DFT results

Task: estimate the r²SCAN result for C on the Si site (C_Si) in zircon (ZrSiO4) (1 in 6).
Answer: ΔE_sub 6.28 eV

Q: What does GGA-PBEsol give for a neutral Ba interstitial in K2BaTa3O9 (P-3m1) (30-atom cell)?
A: The DOS within ~0.4 eV of E_F is 0.187 states/eV per atom.

Task: estimate the GGA-PBEsol result for a (110)-oriented film of Ti4IrCu (about 8 Å thick, with Ag for the outermost Cu).
Answer: total magnetic moment per atom 0.17 μB per atom

Q: What does GGA-PBEsol give for Co3Sn2Se2 (No. 166)?
A: The DOS within ~0.4 eV of E_F is 0.645 states/eV per atom, the spin polarization near the Fermi level is 7.90 % and the max. atomic spin moment m_s is 0.290 μB.

Q: What does MS-PBEl give for neutral Ar at an interstitial site (Ar_i) in Pb2GeBr6 (No. 162) (27-atom cell, from the pure elements) (remark: doubtful: it includes the strain energy of another functional's geometry)?
A: The formation energy is 1.51 eV.

Task: estimate the GGA-PBEsol result for Sc2HfPd9 (No. 123).
Answer: DOS within ~0.4 eV of E_F 0.559 states/eV per atom

Task: estimate the GGA-PBEsol result for the (100) RhCo5Ni2 surface (No. 59) (8.1 Å film).
Answer: average nearest-neighbor distance 2.424 Å, slab thickness between the outermost nuclei 6.113 Å and shortest interatomic distance d_min 2.399 Å

Q: What does r²SCAN give for open-framework elemental silicon (Si24) (No. 63)?
A: The computed largest gap near E_F is 0.694 eV and the computed highest occupied to lowest unoccupied eigenvalue gap is 0.694 eV.
When it is measured, the band gap is 1.3 eV (open-framework Si24, quasidirect).

Q: What does PET-MAD-S 1.6+D3(BJ) (machine-learned potential) give for the (010) Ag2HgGeSSe3 surface (No. 8) (16.6 Å film)?
A: The surface formation energy is 0.45 J/m².

Task: estimate the GGA-PBEsol result for the (100) V5Mo2 surface (No. 12) (4.5 Å film).
Answer: DOS within ~0.2 eV of E_F 1.340 states/eV per atom

Task: estimate the GGA-PBEsol result for Sn on the Al site (Sn_Al) in AgAlSe2 (silver aluminum diselenide) (No. 115) (1 in 8) (remark: doubtful: the moment doesn't fit the electron count, so bands are partly filled on this k-mesh).
Answer: total spin magnetic moment of the cell 0.779 μB and max. atomic spin moment m_s 0.115 μB

Q: What does PET-OMat-S (machine-learned potential) give for a neutral Cu-site vacancy (V_Cu) in TiNi5Cu2 (No. 139) (32-atom cell, from the pure elements)?
A: The formation energy is 1.50 eV.

Task: estimate the LDA result for Ba4Ca3MgGe4 (No. 6) (remark: doubtful: it includes the strain energy of another functional's geometry).
Answer: E_form -0.67 eV/atom

Task: estimate the optB88-vdW result for Pb on the In site (Pb_In) (3-fold site) in In2S (diindium sulfide) (No. 166) (1 in 16).
Answer: DOS within ~0.4 eV of E_F 0.335 states/eV per atom

Task: estimate the r²SCAN result for Ni on the Au site (Ni_Au) in LaAuO (No. 129) (1 in 16).
Answer: ΔE_sub 2.17 eV

Q: What does rVV10 give for CrSb3S8 (R-3m)?
A: The unit-cell edge length a is 7.395 Å and the c is 17.47 Å.